DFT-PBEsol gives an isolated W adatom on Ta(110) with 25% Ga in the top layer (remark: not checked against measurements; the added element's arrangement is assumed) a surface migration energy by the hopping mechanism, easiest direction of 1.534 eV and an adatom–substrate atom exchange barrier of 1.024 eV. DFT-PBEsol gives the band of the Hf-F stretch of F bonded to Hf and Mo (mixed with the skeletal bend at Mo bonded to five F and two O; Hf-O stretch of OH bonded to two Hf; the lower in wavenumber of 2 such; one mode per cell) at the reacting site before the step O-MoF5* + H2O → O-MoF4(OH)* + HF (earlier: MoF6 binds at O-H and loses F as HF) on hydroxylated (-111)-oriented monoclinic HfO2 surface with 2.3 × 10¹⁴ terminal and 2.3 × 10¹⁴ bridging OH per cm² (slab model with a cell area of 1.3 nm²) (remark: not checked against measurements; other bonds also changed, which the equation doesn't show; less sure, as it couples to atoms that were held; rough, from few k-points) an IR intensity per cell summed over both in-plane directions of 38 km/mol. harmonic transition-state theory on optB88-vdW//rev-vdW-DF2 gives the reaction Zr(C2H5)Br3* → Zr(C2H4)Br3* + H* on Al-terminated D023-ZrAl3(110) (remark: the same calculation in rev-vdW-DF2 missed its lab check on barriers; the barrier may be too low, as DFT didn't follow the whole path) a log₁₀ of the forward rate constant kf (s⁻¹) at 200 °C of 6.5, a log₁₀ of the forward rate constant kf (s⁻¹) at 300 °C of 7.7, a log₁₀ of the forward rate constant kf (s⁻¹) at 400 °C of 8.5 and a log10 of the site-normalized backward rate constant in s⁻¹ at unit coverages, 300 °C of 6.4. HSE06 on r²SCAN+rVV10 geometries gives cubic (zinc blende) AlN with 2.08% cation substitution by Ca and 2.08% anion substitution by O (zero external stress, random alloy modelled by one Al47CaN47O SQS) (remark: this method missed its lab check) a calculated band-gap energy (counting any defect levels) of 4.02 eV. HSE06 at r²SCAN's lattice gives Al on Zn's site next to Li on Zn's site in zinc-blende ZnSe in F-43m (charge 0, Cs symmetry, local vibrational mode: the 2nd highest of 6) a harmonic vibrational frequency (64-site supercell, single k-point) of 397 1/cm. r²SCAN+rVV10 predicts that the band of the scissor of NH2 bonded to Si (4 modes per cell) at the reacting site before the step N-H* + HfCl4 → N-HfCl3* + HCl on β-Si3N4(0001) covered with NH2 (6.0 nm⁻²) and NH (6.0 nm⁻²) (slab model with a cell area of 1.5 nm²) (remark: such values missed their lab check in r2SCAN+rVV10) has a lowest harmonic normal-mode frequency within the band of 1523 1/cm, a highest harmonic frequency in the band of 1533 1/cm, a harmonic vibrational wavenumber for light polarised along the surface normal of 1533 1/cm and a harmonic wavenumber ν̃ probed by an in-plane electric field of 1526 1/cm. DFT-PBEsol gives Li at the bcc Mo Σ9 (114)[1-10] symmetric tilt GB (Γ = 1/0.84 atoms/nm²) (remark: only its sign in r2SCAN was checked against measurements) a Rice-Wang change in work of separation per solute atom, solute at its most stable site on either fracture surface (negative if embrittling) of -1.63 eV. DFT-HSE06 gives a near-interface O_i at the Al0.25Ga0.75N(0001)/Al2O3 interface (0.9 Å into the amorphous Al2O3 from interface 1, the Ga face, (0001), of Al0.25Ga0.75N against Al2O3, bonded to 3 Al at charge +1, bonded to 3 Al at charge -2) (remark: one site in one model; the defect moves or rebonds away from this site; this method missed its lab check) an effective Hubbard correlation energy U of the defect at charge -1 of -0.57 eV. DD-PBE0 on HSE06 geometries predicts that silicon at the germanium position neighboring a germanium vacancy in tetragonal germania (charge -3, spin 1/2, about C1 symmetry, nucleus: Ge with 6 O at 1.74 to 1.95 Å, 1.93 Å from the atom with the most spin) (remark: the isotropic part lacks core polarization) has an a_iso(⁷³Ge) of 9.14 MHz and a ⁷³Ge dipolar hyperfine constant T (A∥ = a_iso + 2T) of 0.26 MHz. TASK on r²SCAN geometries gives GaAlAs2 (P-4m2) with C on 1.56% of the As sites (3.4×10²⁰ cm⁻³) (ordered alloy, periodic array of neutral dopants, at the undoped r2SCAN lattice, no spin-orbit coupling) (remark: not checked against measurements) a Fermi energy measured down from the top of the valence band in the dopant-free host with as many holes and a uniform neutralizing background of 0.126 eV. PBEsol ΔSCF on r²SCAN+rVV10 geometries predicts that an N atom (bonded to 2 C and Si; one of 2 alike) of intact adsorbed SiH2(NEt2)2 on Ir(111) (clean surface) (coverage 0.63 × 10¹⁴ cm⁻²) (remark: its lab check passed, but had no case like this; at best metastable, as a reacted form is lower) has a BE(N 1s) relative to the Fermi edge with single-line experimental calibration of 398.10 eV. r²SCAN+rVV10 predicts that the etch step (*O)2SiF2 + HF(g) + NH3(g) → (*O)SiF3 + *OH + NH3(g) (HF breaking the Si-O back bond, with NH3 as the proton's relay) on α-quartz SiO2(0001) with 9.7 geminal silanols per nm² (1.44 nm² cell) (remark: not checked against measurements; a better way to the gas may need less) has a product desorption energy of 0.66 eV.